Computed values

With r2SCAN+D3(BJ), we obtain for a 2D form of Bi2Te2Se (biaxially strained in plane by -2%) an ionization energy of 5.41 eV.